According to LDA, trigonal C2NbTa (P321) has an electronic density of states near the Fermi level (within about 0.4 eV) of 0.572 states/eV per atom.
According to LDA, tetragonal AgIn2NaSe4 (I-4) (1 + 1 superlattice) (remark: doubtful: it includes the strain energy of another functional's geometry) has a formation enthalpy of -0.55 eV per atom.
At the vdW-DF-cx level, rhombohedral Cl2Pd (R-3m) shows a formation enthalpy of -0.47 eV per atom. Experiment gives Cl2Pd (phase not stated) a formation enthalpy of -171.5 kJ/mol (298 K).
According to r2SCAN, a two-dimensional (2D) nanosheet of AsBrZr (two layers, parallel, As over As) (remark: doubtful) has a VBM depth below vacuum of 4.64 eV.
At the PBEsol level, monoclinic C2CsKPt (P2/m) (1 + 1 superlattice) shows a reciprocal of the direction-averaged inverse hole effective mass of 0.378 m0.
According to LDA, monoclinic IrNb2PtW4 (Pm) has a formation enthalpy of -0.15 eV per atom.
At the optB86b-vdW level, a two-dimensional (2D) nanosheet of HfSe2 (two layers, turned 180°, Se over a hollow) shows a VBM depth below vacuum of 6.21 eV.
According to r2SCAN+D3(BJ), a two-dimensional (2D) nanosheet of GaInSSe (remark: doubtful) has a VBM depth below vacuum of 6.18 eV.